yttrium arsenate (space group P2₁/c, No. 14) | Boltzmann equation in r²SCAN | fractional contribution of intermode tunnelling to κ_ph at room temperature from the phonon Boltzmann equation in r2SCAN: 15.23 % | max/min LTC anisotropy at room temperature (DFT-r2SCAN + BTE): 1.11 | r2SCAN BTE phonon thermal conductivity κ_ph in the direction of poorest heat conduction at room temperature: 3.03 W m⁻¹ K⁻¹ | mean relative phonon linewidth at room temperature (BTE, r2SCAN): 2.19 % | average κ_L at room temperature (BTE, r2SCAN): 3.15 W m⁻¹ K⁻¹
magnesium zirconium nitride MgZr₄N₆ (space group C2/m, No. 12), (131) face | GGA-PBEsol | specific surface energy: 1.3 J m-2
AlSiHSe (space group P-3m1), temperature: 300, mass of: Si, mass: 105.0 | Boltzmann equation in r²SCAN+rVV10, with Si's mass set to 105 | phonon MFP at 50% κ_L accumulation at room temperature from the r2SCAN BTE with the atomic mass of one element modified: 25.5 nm
cesium potassium oxide Cs₃KO (space group P6₃/mmc, No. 194), (101̄3) face | r²SCAN | specific surface energy: 0.0 J m-2
Ba₃AlO₄F (space group Pnma, No. 62), temperature: 300 | Boltzmann equation in PET-MAD, on a structure that the potential relaxed and DFT didn't | coherence fraction κ_C/κ_L at room temperature (MLIP, BTE): 26.96 % | relative contribution of four-phonon processes to the scattering of heat-carrying modes at room temperature, from the Boltzmann transport equation with a machine-learned potential: 7.5 % | thermal-conductivity-weighted median phonon mean free path at room temperature from the BTE with a machine-learning interatomic potential: 12.6 nm | κ_L along a at room temperature (MLIP, BTE): 1.36 W m⁻¹ K⁻¹ | κ_L along b at room temperature (BTE, MLIP): 1.35 W m⁻¹ K⁻¹ | κ_L,c(300 K) from MLIP + phonon BTE: 1.26 W m⁻¹ K⁻¹
barium cadmium telluride BaCdTe₂ (space group C2/c, No. 15) | HSE | calculated minimum vertical gap between the valence and conduction bands: 2.33 eV | crystal density: 5.40 g/cm³ | energy relative to competing phases: 72 meV atom⁻¹
CdPtTe₂Cl₂ (space group P3̄m1, No. 164) | r²SCAN+rVV10 | crystal density: 6.56 g/cm³ | energy relative to competing phases: 29 meV atom⁻¹ | crystal binding energy relative to isolated atoms: 3.41 eV per atom
barium mercury aluminum oxide Ba₄HgAl₆O₁₄ (space group I4̄2m, No. 121) | r²SCAN | r2SCAN high-frequency relative permittivity: 2.79
yttrium manganese iron oxide YMnFeO₅ (space group Pbam, No. 55) | r²SCAN+U | volume: 11 Å³ per atom
Po2Te3 (space group R-3m) | r²SCAN+rVV10 | ω_p (E ∥ a): 9.98 eV | ħω_p,b: 9.98 eV | ω_p,c: 8.05 eV | largest principal value of the plasma frequency tensor: 9.98 eV
V3N (space group P21), spin-orbit: if heavy | isotropic Eliashberg theory in r²SCAN | T_c from the isotropic Eliashberg equations using r2SCAN with any SOC correction applied: 0.4 K
YSiHBrF₃ (space group Pm, No. 6) | r²SCAN | heat of formation: -2.6 eV per atom
Mg-Ni compound MgNi (space group Pm3̄m, No. 221) | r²SCAN | shear elastic modulus: 52 GPa | modulus of elasticity in tension: 132 GPa
Li₂LuYFe₂H₁₂ (space group I4̄2d, No. 122), element: Li | r²SCAN, harmonic | square root of the one-axis MSD of lithium atoms at 298 K calculated with the r²SCAN functional: 0.142 Å
Ti₃BeB₄C (space group P6̄m2, No. 187) | r²SCAN | incompressibility: 251 GPa
ordered SiTe₀.₅S₀.₅ (space group Cc, No. 9), temperature: 300 | Boltzmann equation in r²SCAN+rVV10 | average κ_L at room temperature (BTE, r2SCAN): 3.96 W m⁻¹ K⁻¹ | r2SCAN BTE phonon thermal conductivity κ_ph in the direction of poorest heat conduction at room temperature: 0.71 W m⁻¹ K⁻¹ | max/min LTC anisotropy at room temperature (DFT-r2SCAN + BTE): 8.42 | mean relative phonon linewidth at room temperature (BTE, r2SCAN): 1.54 % | fractional contribution of intermode tunnelling to κ_ph at room temperature from the phonon Boltzmann equation in r2SCAN: 3.77 %
scandium titanium oxide Sc₆Ti₂O₁₃ (space group Amm2, No. 38), (010) face | DFT-LDA | specific surface energy: 1.0 J m-2
ordered Be₂Ge₀.₅Si₀.₅ (space group Cmmm, No. 65), gap: HSE06, wavelength: 365, period: 100, width: 30, height: 150 | r²SCAN, with independent particles | film refractive index at 365 nm: 3.88 | k_film(365 nm): 4.02
Y-Ni-Rh compound Y₃NiRh₂ (space group Cmcm, No. 63) | r²SCAN | crystal density: 7.06 g/cm³ | energy relative to competing phases: 23 meV atom⁻¹ | crystal binding energy relative to isolated atoms: 5.33 eV per atom | total density of states (TDOS) at E_F: 0.47 per eV per atom
magnesium iron arsenide MgFe₂As₂ (space group P2/c, No. 13), (001) face | r²SCAN | specific surface energy: 0.7 J m-2
strontium copper nickel oxide Sr₂CuNiO₄ (space group Amm2, No. 38) | r²SCAN+U | heat of formation: -2.0 eV per atom
Ge7Se8 (space group Amm2) | r²SCAN with independent particles and HSE06's gap, where absorption reaches 1 per μm (remark: by direct transitions alone, 0.35 eV above the indirect gap) | photon energy at which the absorption coefficient reaches 1 μm⁻¹: 1.20 eV
cesium lithium tantalum oxide Cs₂LiTaO₄ (space group Pm3̄n, No. 223), (210) face | r²SCAN (remark: perhaps lowered by a distortion) | specific surface energy: 0.2 J m-2
copper silver tin phosphide Cu₃AgSnP₁₀ (space group R3m, No. 160), temperature: 600, bands: hse06, carriers: electrons, doping: 19 | perturbation theory (r²SCAN) | ε_∞ used in AMSET: 13.1